Simulation summary

The complex formed by a substitutional Ag dopant and H in an interstitial position in silicon (most stable geometry for each charge state) was studied in HSE (remark: the spin is unsure), where its ΔEf (q = 0) at a hydrostatic volume change ΔV/V0 = -1.5% equals 131 meV, its ΔEf (q = 0) at a hydrostatic volume change ΔV/V0 = +1.5% equals -130 meV, its ΔE_form (-1% strain, uniaxial stress ∥ [110], q = 0, most stable orientation) equals 27 meV and its ΔE_form (+1% strain, uniaxial stress ∥ [110], q = 0, most stable orientation) equals -82 meV.
Within HSE, the complex formed by F on the O site and Ga on the Al site in θ-alumina (most stable geometry for each charge state) (remark: not checked against measurements) is found to have a formation energy change ΔE_form at the VBM for defect charge -1 and a -1.5% hydrostatic change in cell volume of 139 meV, a formation energy change ΔE_form at the VBM for defect charge -1 and a +1.5% hydrostatic change in cell volume of -141 meV, a formation enthalpy change of the defect in charge state -1 with -2% equibiaxial strain in the (001) plane, Fermi energy at the valence-band edge of 280 meV, a formation enthalpy change of the defect in charge state -1 with +2% equibiaxial strain in the (001) plane, Fermi energy at the valence-band edge of -280 meV, a ΔEf (q = -1, EF = E_VBM) at -1% strain under uniaxial stress along [100] of 39 meV and a ΔEf (q = -1, EF = E_VBM) at +1% strain under uniaxial stress along [100] of -31 meV.
Te on As's site next to interstitial H in zinc-blende GaAs (F-43m) (in its lowest form at each charge) was studied in HSE (remark: the pair may not be bound), where its formation energy change ΔE_form at the VBM for defect charge +2 and a -1.5% hydrostatic change in cell volume equals 190 meV, its formation energy change ΔE_form at the VBM for defect charge +2 and a +1.5% hydrostatic change in cell volume equals -183 meV, its formation energy relative to the unstrained crystal at -2% biaxial strain in the (001) plane, most stable orientation, defect charge +2, Fermi energy at the valence band edge equals 421 meV, its formation energy relative to the unstrained crystal at +2% biaxial strain in the (001) plane, most stable orientation, defect charge +2, Fermi energy at the valence band edge equals -24 meV, its formation energy at -1% strain under [110] uniaxial stress relative to the unstrained crystal, charge state +2, energetically most favourable orientation, Fermi level at the valence band maximum equals 177 meV and its formation energy at +1% strain under [110] uniaxial stress relative to the unstrained crystal, charge state +2, energetically most favourable orientation, Fermi level at the valence band maximum equals -20 meV.
Within HSE, Fe on Ga's site next to Mg on Ga's site in wurtzite GaN (P63mc) (in its lowest form at each charge) (remark: not checked against measurements) is found to have a ΔEf (q = 0) at a hydrostatic volume change ΔV/V0 = -1.5% of 52 meV, a ΔEf (q = 0) at a hydrostatic volume change ΔV/V0 = +1.5% of -55 meV, a change in defect formation energy at -2% biaxial strain in the (001) plane for charge state 0 of 117 meV, a change in defect formation energy at +2% biaxial strain in the (001) plane for charge state 0 of -230 meV, a ΔE_form (-1% strain, uniaxial stress ∥ [100], q = 0, most stable orientation) of 16 meV and a ΔE_form (+1% strain, uniaxial stress ∥ [100], q = 0, most stable orientation) of -49 meV.
The complex formed by Mg on the In site and a P vacancy in indium phosphide (most stable geometry for each charge state) was studied in HSE, where its formation energy change ΔE_form at the VBM for defect charge +2 and a -1.5% hydrostatic change in cell volume equals 141 meV, its formation energy change ΔE_form at the VBM for defect charge +2 and a +1.5% hydrostatic change in cell volume equals -146 meV, its formation energy relative to the unstrained crystal at -2% biaxial strain in the (001) plane, most stable orientation, defect charge +2, Fermi energy at the valence band edge equals 284 meV, its formation energy relative to the unstrained crystal at +2% biaxial strain in the (001) plane, most stable orientation, defect charge +2, Fermi energy at the valence band edge equals 39 meV, its formation energy at -1% strain under [110] uniaxial stress relative to the unstrained crystal, charge state +2, energetically most favourable orientation, Fermi level at the valence band maximum equals 134 meV and its formation energy at +1% strain under [110] uniaxial stress relative to the unstrained crystal, charge state +2, energetically most favourable orientation, Fermi level at the valence band maximum equals 8 meV.
The complex formed by P on the Si site and antisite Si on the Hf sublattice in hafnium silicate (I4_1/amd) (most stable geometry for each charge state) was studied in HSE (remark: not checked against measurements), where its formation energy change ΔE_form at the VBM for defect charge +1 and a -1.5% hydrostatic change in cell volume equals -308 meV, its formation energy change ΔE_form at the VBM for defect charge +1 and a +1.5% hydrostatic change in cell volume equals 214 meV, its formation enthalpy change of the defect in charge state +1 with -2% equibiaxial strain in the (001) plane, Fermi energy at the valence-band edge equals -984 meV, its formation enthalpy change of the defect in charge state +1 with +2% equibiaxial strain in the (001) plane, Fermi energy at the valence-band edge equals 561 meV, its formation energy at -1% strain under [100] uniaxial stress relative to the unstrained crystal, charge state +1, energetically most favourable orientation, Fermi level at the valence band maximum equals -226 meV and its formation energy at +1% strain under [100] uniaxial stress relative to the unstrained crystal, charge state +1, energetically most favourable orientation, Fermi level at the valence band maximum equals 89 meV.
The complex formed by P on the Si site and S on the O site in α-quartz silica (P3_221) (most stable geometry for each charge state) was studied in HSE (remark: not checked against measurements), where its formation energy change ΔE_form at the VBM for defect charge +1 and a -1.5% hydrostatic change in cell volume equals 24 meV, its formation energy change ΔE_form at the VBM for defect charge +1 and a +1.5% hydrostatic change in cell volume equals -18 meV, its formation enthalpy change of the defect in charge state +1 with -2% equibiaxial strain in the (001) plane, Fermi energy at the valence-band edge equals 63 meV, its formation enthalpy change of the defect in charge state +1 with +2% equibiaxial strain in the (001) plane, Fermi energy at the valence-band edge equals -30 meV, its formation energy at -1% strain under [100] uniaxial stress relative to the unstrained crystal, charge state +1, energetically most favourable orientation, Fermi level at the valence band maximum equals -14 meV and its formation energy at +1% strain under [100] uniaxial stress relative to the unstrained crystal, charge state +1, energetically most favourable orientation, Fermi level at the valence band maximum equals -21 meV.
Within HSE, the complex formed by F on the O site and Ge on the Y site in cubic yttrium oxide (most stable geometry for each charge state) (remark: not checked against measurements) is found to have a ΔEf (q = 0) at a hydrostatic volume change ΔV/V0 = -1.5% of 69 meV, a ΔEf (q = 0) at a hydrostatic volume change ΔV/V0 = +1.5% of -78 meV, a ΔEf at -2% biaxial strain in the (001) plane, lowest-energy defect orientation, q = 0 of 31 meV, a ΔEf at +2% biaxial strain in the (001) plane, lowest-energy defect orientation, q = 0 of -154 meV, a ΔE_form (-1% strain, uniaxial stress ∥ [110], q = 0, most stable orientation) of -1 meV and a ΔE_form (+1% strain, uniaxial stress ∥ [110], q = 0, most stable orientation) of -44 meV.
Within HSE, the complex formed by In on the Hf site and Li in an interstitial position in monoclinic hafnium oxide (P2_1/c) (most stable geometry for each charge state) (remark: not checked against measurements) is found to have a ΔEf (q = 0) at a hydrostatic volume change ΔV/V0 = -1.5% of 99 meV, a ΔEf (q = 0) at a hydrostatic volume change ΔV/V0 = +1.5% of -101 meV, a change in defect formation energy at -2% biaxial strain in the (001) plane for charge state 0 of 156 meV, a change in defect formation energy at +2% biaxial strain in the (001) plane for charge state 0 of -158 meV, a formation energy relative to the unstrained crystal at -1% strain under [100] uniaxial stress, defect charge 0 of 51 meV and a formation energy relative to the unstrained crystal at +1% strain under [100] uniaxial stress, defect charge 0 of -54 meV.
Within HSE, the complex formed by Cl on the O site and Mg on the Ga site in β-gallium oxide (most stable geometry for each charge state) (remark: the supercell may bias an open shell's anisotropy; not checked against measurements) is found to have a formation energy change ΔE_form at the VBM for defect charge +1 and a -1.5% hydrostatic change in cell volume of 228 meV, a formation energy change ΔE_form at the VBM for defect charge +1 and a +1.5% hydrostatic change in cell volume of -226 meV, a formation enthalpy change of the defect in charge state +1 with -2% equibiaxial strain in the (001) plane, Fermi energy at the valence-band edge of 331 meV, a formation enthalpy change of the defect in charge state +1 with +2% equibiaxial strain in the (001) plane, Fermi energy at the valence-band edge of -207 meV, a ΔEf (q = +1, EF = E_VBM) at -1% strain under uniaxial stress along [100] of 24 meV and a ΔEf (q = +1, EF = E_VBM) at +1% strain under uniaxial stress along [100] of -21 meV.
The complex formed by Sc on the Mg site and a Mg vacancy in magnesium oxide (most stable geometry for each charge state) was studied in HSE (remark: the supercell may bias an open shell's anisotropy; not checked against measurements), where its ΔEf (q = 0) at a hydrostatic volume change ΔV/V0 = -1.5% equals 76 meV, its ΔEf (q = 0) at a hydrostatic volume change ΔV/V0 = +1.5% equals -78 meV, its ΔEf at -2% biaxial strain in the (001) plane, lowest-energy defect orientation, q = 0 equals 90 meV, its ΔEf at +2% biaxial strain in the (001) plane, lowest-energy defect orientation, q = 0 equals -190 meV, its ΔE_form (-1% strain, uniaxial stress ∥ [110], q = 0, most stable orientation) equals 18 meV and its ΔE_form (+1% strain, uniaxial stress ∥ [110], q = 0, most stable orientation) equals -47 meV.
Within HSE, the complex formed by Si on the Al site and Zn on the Al site in aluminum nitride (most stable geometry for each charge state) (remark: not checked against measurements) is found to have a ΔEf (q = 0) at a hydrostatic volume change ΔV/V0 = -1.5% of 4 meV, a ΔEf (q = 0) at a hydrostatic volume change ΔV/V0 = +1.5% of -5 meV, a change in defect formation energy at -2% biaxial strain in the (001) plane for charge state 0 of -20 meV, a change in defect formation energy at +2% biaxial strain in the (001) plane for charge state 0 of 5 meV, a ΔE_form (-1% strain, uniaxial stress ∥ [100], q = 0, most stable orientation) of -7 meV and a ΔE_form (+1% strain, uniaxial stress ∥ [100], q = 0, most stable orientation) of -6 meV.
Si on C's site next to interstitial F in 4H-SiC (P63mc) (in its lowest form at each charge) was studied in HSE (remark: not checked against measurements), where its formation energy change ΔE_form at the VBM for defect charge +1 and a -1.5% hydrostatic change in cell volume equals 489 meV, its formation energy change ΔE_form at the VBM for defect charge +1 and a +1.5% hydrostatic change in cell volume equals -478 meV, its formation enthalpy change of the defect in charge state +1 with -2% equibiaxial strain in the (001) plane, Fermi energy at the valence-band edge equals 1055 meV, its formation enthalpy change of the defect in charge state +1 with +2% equibiaxial strain in the (001) plane, Fermi energy at the valence-band edge equals -844 meV, its formation energy at -1% strain under [100] uniaxial stress relative to the unstrained crystal, charge state +1, energetically most favourable orientation, Fermi level at the valence band maximum equals 249 meV and its formation energy at +1% strain under [100] uniaxial stress relative to the unstrained crystal, charge state +1, energetically most favourable orientation, Fermi level at the valence band maximum equals -169 meV.
The complex formed by a substitutional Be dopant and a substitutional Mg dopant in carbon (Fd-3m) (most stable geometry for each charge state) was studied in HSE, where its formation energy change ΔE_form at the VBM for defect charge -1 and a -1.5% hydrostatic change in cell volume equals 472 meV, its formation energy change ΔE_form at the VBM for defect charge -1 and a +1.5% hydrostatic change in cell volume equals -470 meV, its formation energy relative to the unstrained crystal at -2% biaxial strain in the (001) plane, most stable orientation, defect charge -1, Fermi energy at the valence band edge equals 804 meV, its formation energy relative to the unstrained crystal at +2% biaxial strain in the (001) plane, most stable orientation, defect charge -1, Fermi energy at the valence band edge equals -1482 meV, its formation energy at -1% strain under [110] uniaxial stress relative to the unstrained crystal, charge state -1, energetically most favourable orientation, Fermi level at the valence band maximum equals 152 meV and its formation energy at +1% strain under [110] uniaxial stress relative to the unstrained crystal, charge state -1, energetically most favourable orientation, Fermi level at the valence band maximum equals -451 meV.
The complex formed by Al on the Zr site and Al on the Zr site in m-zirconia (most stable geometry for each charge state) was studied in HSE (remark: not checked against measurements), where its formation energy change ΔE_form at the VBM for defect charge -2 and a -1.5% hydrostatic change in cell volume equals -111 meV, its formation energy change ΔE_form at the VBM for defect charge -2 and a +1.5% hydrostatic change in cell volume equals 141 meV, its formation enthalpy change of the defect in charge state -2 with -2% equibiaxial strain in the (001) plane, Fermi energy at the valence-band edge equals -460 meV, its formation enthalpy change of the defect in charge state -2 with +2% equibiaxial strain in the (001) plane, Fermi energy at the valence-band edge equals 341 meV, its ΔEf (q = -2, EF = E_VBM) at -1% strain under uniaxial stress along [100] equals 17 meV and its ΔEf (q = -2, EF = E_VBM) at +1% strain under uniaxial stress along [100] equals -6 meV.
Within HSE, N on O's site next to interstitial H in rhombohedral LaAlO3 (R-3c) (in its lowest form at each charge) (remark: rough, as the host's stress is far from linear; not checked against measurements) is found to have a ΔEf (q = 0) at a hydrostatic volume change ΔV/V0 = -1.5% of 98 meV, a ΔEf (q = 0) at a hydrostatic volume change ΔV/V0 = +1.5% of -95 meV, a change in defect formation energy at +2% biaxial strain in the (001) plane for charge state 0 of -204 meV, a ΔE_form (-1% strain, uniaxial stress ∥ [100], q = 0, most stable orientation) of -23 meV and a ΔE_form (+1% strain, uniaxial stress ∥ [100], q = 0, most stable orientation) of -50 meV.
Within HSE, the complex formed by Ge on the La site and Si on the La site in A-lanthanum oxide (most stable geometry for each charge state) (remark: not checked against measurements) is found to have a ΔEf (q = 0) at a hydrostatic volume change ΔV/V0 = -1.5% of -80 meV, a ΔEf (q = 0) at a hydrostatic volume change ΔV/V0 = +1.5% of 42 meV, a change in defect formation energy at -2% biaxial strain in the (001) plane for charge state 0 of -826 meV, a change in defect formation energy at +2% biaxial strain in the (001) plane for charge state 0 of 507 meV, a ΔE_form (-1% strain, uniaxial stress ∥ [100], q = 0, most stable orientation) of -79 meV and a ΔE_form (+1% strain, uniaxial stress ∥ [100], q = 0, most stable orientation) of 10 meV.